Simulation summary

Task: estimate the HSE06-D3//r²SCAN+rVV10 result for H2O2/a-SiO2 with 4.1 surface OH groups per nm² (intact molecule, surface coverage 0.69 nm^-2) (remark: the same calculation in r2SCAN+rVV10 missed its lab check; one small patch, and a learned potential made the glass; the surface is metastable, as it has a lower form).
Answer: adsorption energy (negative if bound) -0.73 eV

Task: estimate the r²SCAN+rVV10 result for PMe3 adsorbed on bare Cu(111) (intact molecule, surface coverage 1.14 nm^-2) (remark: this method missed its lab check).
Answer: adsorption energy (negative if bound) -1.76 eV

Q: What does HSE06-D3//r²SCAN+rVV10 give for SiH4 adsorbed on a clean amorphous Al2O3 surface (intact molecule, surface coverage 0.90 nm^-2) (remark: not checked against measurements; one small patch, and a learned potential made the glass; at best metastable, as a reacted form is lower in r2SCAN+rVV10)?
A: The adsorption energy (negative if bound) is -0.48 eV.

Q: What does RPBE-D3//r²SCAN+rVV10 give for atomic O adsorbed on bare bixbyite Y2O3(111) (adsorbate surface density 0.52 × 10¹⁸ m⁻²) (remark: not checked against measurements)?
A: The adsorption energy (negative if bound) is -2.77 eV and the adsorption energy (against half a free O2 molecule) is 0.12 eV.